Relaxed structures from a DFT study of NiF adsorbed on Ni/Si-terminated NiSi(010) (axes b < a < c)

They can include metastable forms and reference structures, such as a clean host or a free molecule. Learned potentials proposed many of the starting structures, and made any amorphous part.

A slab (FNi41Si40), relaxed in rev-vdW-DF2 with the first 32 atoms held:
82
Lattice="11.2008 0 0 -5.6004 10.3126 0 0 0 22.5" pbc="T T F"
Ni 1.742 0.04 6
Ni 7.342 0.04 6
Si -0.473 0.931 6
Si 5.128 0.931 6
Ni 1.058 2.618 6
Ni 6.659 2.618 6
Si 3.273 3.509 6
Si 8.873 3.509 6
Ni 1.742 5.196 6
Ni 7.343 5.196 6
Si -0.473 6.087 6
Si 5.128 6.087 6
Ni 1.058 7.774 6
Ni 6.659 7.774 6
Si -2.328 8.666 6
Si 3.273 8.666 6
Si 2.328 1.647 7.682
Si 7.928 1.647 7.682
Ni -1.058 2.538 7.682
Ni 4.542 2.538 7.682
Si 0.473 4.225 7.682
Si 6.073 4.225 7.682
Ni -1.742 5.117 7.682
Ni 3.858 5.117 7.682
Si -3.273 6.803 7.682
Si 2.328 6.803 7.682
Ni -1.058 7.695 7.682
Ni 4.542 7.695 7.682
Si 0.473 9.382 7.682
Si 6.073 9.382 7.682
Ni -1.742 10.273 7.682
Ni 3.858 10.273 7.682
Si 5.179 0.944 9.307
Ni 1.037 2.632 9.343
Si 3.263 3.52 9.342
Ni 7.358 5.2 9.348
Si 5.146 6.106 9.343
Si -2.362 8.668 9.327
Ni 7.361 0.046 9.359
Ni 1.724 0.053 9.352
Si -0.49 0.941 9.377
Ni 6.679 2.638 9.355
Si 8.897 3.539 9.382
Ni 1.739 5.2 9.384
Si -0.479 6.065 9.391
Ni 1.066 7.775 9.351
Ni 6.65 7.794 9.376
Si 3.288 8.681 9.363
Ni -1.074 7.718 10.905
Ni -1.735 10.303 10.912
Si 2.345 1.671 10.986
Ni 4.536 2.519 10.973
Si 6.07 4.221 11.029
Ni 3.915 5.128 10.987
Si -3.228 6.761 10.992
Si 2.349 6.823 11.017
Si 0.446 9.366 11.016
Si 7.9 1.614 11.062
Ni -1.1 2.538 11.087
Si 0.46 4.202 11.051
Ni 4.537 7.728 11.072
Si 6.088 9.389 11.084
Ni 3.873 10.278 11.085
Ni -1.677 5.074 11.17
Ni 1.885 5.181 12.458
Ni 7.261 0.049 12.587
Ni 1.771 0.144 12.573
Ni 6.557 2.607 12.579
Ni 1.133 2.661 12.58
Ni 7.302 5.231 12.627
Si 5.222 6.117 12.642
Ni 0.954 7.708 12.57
Ni 6.793 7.806 12.576
Si 5.098 0.834 12.712
Si -0.367 0.954 12.682
Si 3.303 3.44 12.672
Si 8.661 3.441 12.681
Si 3.078 8.614 12.675
Si -2.17 8.972 12.798
Ni -2.071 6.827 12.998
Si -0.158 5.719 13.141
F -0.386 4.97 14.584
